Crystal; Space group; System; Functional; Remark; Length of the defect's H-Zr bond [Å]; Mean C–Zr distance (defect C to 2 Zr neighbours) [Å]
ordered Hf0.5Zr0.5O2; Pc, #7; complex formed by substitutional carbon on the oxygen site and hydrogen in an interstitial position, polar o-phase, alternating Hf/Zr (001) layers, q = -3, 4-coordinate O site, defect point group C1; HSE06 at r2SCAN's lattice; the structure may be metastable in r2SCAN; 1.970; 2.104